First-principles data

Task: estimate the r2SCAN meta-GGA result for trigonal Ba₃Ti₃O₆(BO₃)₂ (P31m) (treated as non-magnetic).
Answer: density 4.95 g/cm³ and cohesive energy 6.55 eV/atom

Q: What does r2SCAN meta-GGA give for cubic Y₄MnGa₁₂ (Im3̄m)?
A: The density is 6.57 g/cm³, the energy above competing phases is 18 meV/atom, the cohesive energy is 3.73 eV/atom and the states at Fermi level is 0.26 per eV per atom.

Experiment gives K2S3 (Cmc21) a density of 2.12 g/cm³ (directly measured, not X-ray density).
Task: estimate the r2SCAN meta-GGA result for K2S3 (Cmc21).
Answer: density 2.12 g/cm³, energy above competing phases -24 meV/atom and cohesive energy 3.07 eV/atom

Task: estimate the r2SCAN meta-GGA result for cubic Ca₆ZrS₈ (Fm3̄m).
Answer: density 2.70 g/cm³, energy above competing phases -6 meV/atom and cohesive energy 5.12 eV/atom

Task: estimate the r2SCAN+rVV10 result for orthorhombic Ga₂Te₂Se (Imm2).
Answer: density 5.36 g/cm³, energy above competing phases 17 meV/atom and cohesive energy 3.23 eV/atom

Task: estimate the r2SCAN meta-GGA result for tetragonal Fe₅Ni₃ (P4/mmm).
Answer: density 8.31 g/cm³, energy above competing phases 21 meV/atom, cohesive energy 4.72 eV/atom and states at Fermi level 0.65 per eV per atom

Task: estimate the r2SCAN meta-GGA result for orthorhombic Ti₂VPt₅ (Ibam).
Answer: density 15.41 g/cm³, energy above competing phases 27 meV/atom, cohesive energy 6.19 eV/atom and states at Fermi level 0.64 per eV per atom

Q: What does r2SCAN+U give for Rb2NaCrF6 (Fm-3m)?
A: The density is 4.04 g/cm³ and the energy above competing phases is -57 meV/atom.

Task: estimate the r2SCAN meta-GGA result for Pr2Mo4O15 (P-1).
Answer: density 4.59 g/cm³ and energy above competing phases 10 meV/atom

Measurements on LiOH (P4/nmm) find a density of 1430 kg/m³ and a cohesive energy of 1111.1 kJ/mol (298 K).
Task: estimate the r2SCAN+rVV10 result for tetragonal LiOH (P4/nmm).
Answer: density 1.56 g/cm³ and cohesive energy 3.93 eV/atom

Experimentally, Ga2O3 (C2/m) has a density of 5.88 g/cm³ (β, X-ray density) and a cohesive energy of 4.94 eV per atom (heats of formation).
Q: What does r2SCAN meta-GGA give for beta-Ga₂O₃?
A: The density is 5.93 g/cm³ and the cohesive energy is 4.93 eV/atom.

When Si (Fd-3m) is measured, the density is 2.33 g/cm³ (cubic, 298 K) and the cohesive energy is 4.63 eV per atom (experimental).
Task: estimate the r2SCAN+rVV10 result for diamond cubic Si.
Answer: density 2.32 g/cm³ and cohesive energy 4.82 eV/atom

Q: What does r2SCAN+rVV10 give for rhombohedral CaPb₃Te₄ (R3̄m)?
A: The density is 7.20 g/cm³, the energy above competing phases is 15 meV/atom and the cohesive energy is 3.53 eV/atom.

Task: estimate the r2SCAN meta-GGA result for triclinic Ba₃Ni₆V₂O₈(AsO₄)₄ (P1).
Answer: density 5.16 g/cm³, energy above competing phases 0 meV/atom and cohesive energy 5.11 eV/atom

Task: estimate the r2SCAN meta-GGA result for rhombohedral Th₂CN (R3̄m).
Answer: density 11.05 g/cm³, energy above competing phases -3 meV/atom, cohesive energy 7.17 eV/atom and states at Fermi level 0.31 per eV per atom

Q: What does r2SCAN+U+rVV10 give for tetragonal Ba₈Y₄CuMo₃O₂₄ (I4/m)?
A: The density is 6.17 g/cm³ and the energy above competing phases is 23 meV/atom.

Task: estimate the r2SCAN+rVV10 result for Heusler TmPd₂Sn.
Answer: density 11.31 g/cm³, energy above competing phases -36 meV/atom and states at Fermi level 0.41 per eV per atom

Task: estimate the r2SCAN meta-GGA result for MgSnO3 (R3c).
Answer: density 5.71 g/cm³, energy above competing phases 5 meV/atom and cohesive energy 4.99 eV/atom

Task: estimate the r2SCAN meta-GGA result for MnNiRhSn (F-43m).
Answer: density 9.49 g/cm³, energy above competing phases 54 meV/atom, cohesive energy 4.49 eV/atom and states at Fermi level 0.84 per eV per atom

Q: What does r2SCAN meta-GGA give for orthorhombic NbSi (Pnma)?
A: The density is 6.54 g/cm³, the energy above competing phases is 60 meV/atom, the cohesive energy is 6.14 eV/atom and the states at Fermi level is 0.54 per eV per atom.

Task: estimate the r2SCAN meta-GGA result for hexagonal AlNb₃O₉ (P6̄c2).
Answer: density 2.96 g/cm³, energy above competing phases 189 meV/atom and cohesive energy 6.52 eV/atom

Q: What does r2SCAN meta-GGA give for tetragonal Sc₂WO₆ (P4₂/mnm)?
A: The density is 5.82 g/cm³, the energy above competing phases is 9 meV/atom and the cohesive energy is 6.87 eV/atom.

Q: What does vdW-DF-cx give for trigonal NdOsI (P3̄m1)?
A: The density is 8.45 g/cm³, the energy above competing phases is 17 meV/atom and the states at Fermi level is 0.45 per eV per atom.

Task: estimate the r2SCAN meta-GGA result for tetragonal CaCu₂O₄ (I4₁/a).
Answer: density 5.02 g/cm³, energy above competing phases -76 meV/atom and cohesive energy 4.54 eV/atom